First-principles data

Formula & Space group & System & experimental value & Method & Result \\
\hline
monoclinic Au2HgO2 & #15 & - & - & r²SCAN+rVV10 & density ρ 12.01 g/cc; energy of cohesion 2.90 eV atom⁻¹; DOS at EF 0.157 per eV per atom \\
Ga2Si4O11 & P1 & - & - & r²SCAN+rVV10 & density ρ 3.19 g/cc; energy of cohesion 6.05 eV atom⁻¹ \\
hexagonal Ir3La7 & #186 & - & - & r2SCAN meta-GGA & density ρ 8.70 g/cc; E_hull (compound itself excluded from the hull) -8 meV/atom; energy of cohesion 5.52 eV atom⁻¹; DOS at EF 1.05 per eV per atom \\
trigonal WTa3C4 & #156 & - & - & r2SCAN meta-GGA & density ρ 14.64 g/cc; E_hull (compound itself excluded from the hull) 71 meV/atom; energy of cohesion 8.28 eV atom⁻¹; DOS at EF 0.33 per eV per atom \\
cubic MoTl2NaF6 & #225 & - & density 6.45 g/cm³ (elpasolite, powder) & r²SCAN+U & density ρ 6.67 g/cc \\
tetragonal Cu2BaGe2 & #129 & - & - & r2SCAN meta-GGA & density ρ 6.79 g/cc; E_hull (compound itself excluded from the hull) 78 meV/atom; energy of cohesion 3.82 eV atom⁻¹; DOS at EF 0.49 per eV per atom \\
LiCrCl3 & Cc & - & - & r²SCAN+U & density ρ 2.71 g/cc \\
tetragonal Cu2AgLiI4 & #111 & - & - & r²SCAN+rVV10 & density ρ 5.53 g/cc; E_hull (compound itself excluded from the hull) 41 meV/atom; energy of cohesion 2.82 eV atom⁻¹ \\
MgNi2Cl6 & Fdd2 & - & - & r²SCAN+U & density ρ 3.10 g/cc; E_hull (compound itself excluded from the hull) 34 meV/atom \\
TcMnIr2 & Pmma & - & - & DFT (PBEsol) & density ρ 16.77 g/cc; DOS at EF 0.59 per eV per atom \\
orthorhombic FeLiSi & #59 & no spin & - & r2SCAN meta-GGA & density ρ 3.99 g/cc; energy of cohesion 3.65 eV atom⁻¹; DOS at EF 0.70 per eV per atom \\
double perovskite TaGaCa2O6 & - & - & - & r2SCAN meta-GGA & density ρ 6.18 g/cc; E_hull (compound itself excluded from the hull) -18 meV/atom; energy of cohesion 6.25 eV atom⁻¹ \\